Calculated properties

[PET-OMat-S (machine-learned potential)] AlGa₃SbAs₃ (R3m, No. 160): polycrystalline longitudinal sound velocity = 4.657 km s⁻¹, aggregate shear-wave velocity VS = 2.741 km s⁻¹, Debye temperature from elastic constants = 308.2 K
[GGA-PBEsol] Al₃Co (Pm-3m, No. 221): polycrystalline longitudinal sound velocity = 7.200 km s⁻¹, aggregate shear-wave velocity VS = 3.925 km s⁻¹, Debye temperature from elastic constants = 550.2 K